Within r2SCAN on PBEsol geometries, amorphous Ta45C30N25 (a-Ta45C30N25) (generated by melt quenching) (remark: some light atoms bonded to each other; a learned potential made the glass) is found to have a density of states at the Fermi level of 0.28 states/(eV atom).
Within hybrid DFT (HSE06), an N vacancy near the interface of Si3N4 on polar Al0.25Ga0.75N surfaces (5.5 Å into amorphous Si3N4 from interface 1 (metal-polar Al0.25Ga0.75N(0001)/Si3N4), site bonded to 3 Si) (remark: one site in one model; the defect moves or rebonds away from this site) is found to have a net spin magnetic moment in charge state -1 of 0.00 Bohr magnetons and a minimum Si–Si distance across the vacancy (q = -1) of 2.31 Å.
Within LAK on r2SCAN geometries, an O atom (bonded to 1 In and 3 Ga; to 1 In and 2 Ga without the defect; 3.89 Å from the defect) at an O vacancy (charge 0; the missing O was bonded to 2 In and 1 Zn; nearest metals Zn at 1.3 Å, In at 2.1 Å, In at 2.2 Å, Ga at 2.9 Å and Ga at 3.0 Å) in amorphous In-Ga-Zn-O (In:Ga:Zn = 2:1:3) (remark: such values missed their lab check; a learned potential made the glass) is found to have a ¹⁷O quadrupole coupling C_Q (eQV_zz/h) of 2.66 MHz.
the (11-22)[1-100] symmetric tilt grain boundary in hcp Ru (pulled along its normal at 0 K with the lateral lattice held, 44-site bicrystal 4.7 Å across at its narrowest with boundaries 13 Å apart, 450 eV cutoff) was studied in DFT (r2SCAN) (remark: not checked against measurements), where its last normal stress before it first gives way equals 37.5 GPa.
An I atom (in I2Ti; bonded to Ti; accepting an H bond from O; one of 2 alike) of the adsorbed product of the step O-H* + O-TiI3* → (O)2TiI2* + HI (earlier: TiI4 binds at O-H and loses I as HI) on hydroxylated anatase TiO2(001), with 4.7 terminal OH per nm² (coverage 0.78 per nm²) was studied in HSE06 ΔSCF on r2SCAN+rVV10 geometries (remark: not checked against measurements; the real surface's full reconstruction is left out; the product may have lower forms), where its core-level I 3d5/2 binding-energy shift (relative to I bonded to Ti in gaseous titanium tetraiodide) equals -1.07 eV.
Within r2SCAN with HSE06 band edges, Ag on Ti's site in cubic SrTiO3 (Pm-3m) (in the growth that favours it most, with chemical potentials relative to the elements of 0 eV for Ag and -8.87 eV for Ti) (remark: not checked against measurements) is found to have an energy of formation for net charge +1 with the electron chemical potential at the VBM of 1.83 eV, an energy of formation for net charge 0 with the electron chemical potential at the VBM of 2.99 eV, an energy of formation for net charge -1 with the electron chemical potential at the VBM of 4.22 eV, an energy of formation for net charge -2 with the electron chemical potential at the VBM of 6.08 eV, an energy of formation for net charge -3 with the electron chemical potential at the VBM of 8.48 eV and an energy of defect formation with the Fermi level at the gap centre of 2.55 eV.
The etch step (*O)SiF3 + HF(g) → *OH + SiF4(g) (HF breaking the last Si-O back bond, with a neighbouring group of the surface as the proton's relay; once the site has reacted with 2 HF) on α-quartz SiO2(10-10) with 7.6 vicinal silanols per nm² (1.31 nm² cell) was studied in RPBE//r2SCAN+rVV10 (remark: not checked against measurements; other bonds change too), where its ΣE(isolated products) − ΣE(isolated reactants) equals -0.45 eV and its energy of reaction from infinitely separated reactants to surface-bound products prior to desorption equals -0.19 eV.
Within HISS, C occupying one Si site near the interface between (1-100)-oriented 4H-SiC and its SiO2 overlayer (1.3 Å into 4H-SiC from interface 2, site bonded to 3 C + 1 O) (remark: one site in one model; one charge is only metastable; the same calculation in HSE06 missed its lab check) is found to have an ε(0/-1) − E_VBM, 4H-SiC of 4.36 eV, an ε(0/-2) − E_VBM, 4H-SiC of 4.22 eV and an ε(-1/-2) − E_VBM, 4H-SiC of 4.07 eV.